Computed values

Formula	System	Functional	Remark	NQCC C_Q for ¹⁷O [MHz]
amorphous mixed oxide of indium, gallium and zinc in the atomic proportions 2:3:1	O atom (bonded to 1 In, 1 Ga and 2 Zn; 3.94 Å from the defect) at interstitial H (charge -1; as a hydroxyl; nearest metals In at 2.6 Å, In at 2.7 Å, In at 2.7 Å, In at 2.8 Å and In at 2.9 Å)	LAK on r2SCAN geometries	such values missed their lab check; a learned potential made the glass; it may ionize in a larger cell; metals trap two of the electrons, and in HSE06 such forms are almost never as stable as charge +1; includes a lasting rearrangement of the glass	1.75